AlN(0001) with a 3:4 F:top-layer Al ratio, after substitution of 1.0 N nm⁻² by 3 F apiece (1.00 nm² slab cell) was studied in r2SCAN+rVV10 (remark: a rebuilt layer, which a real surface needn't reach; from a provisional projection; the polar slab has an unscreened field), where its mean F-Al ICOHP for added F bonded to 1 Al equals -7.50 eV and its mean ICOBI per F–Al bond, added F with 1 Al neighbors equals 0.60.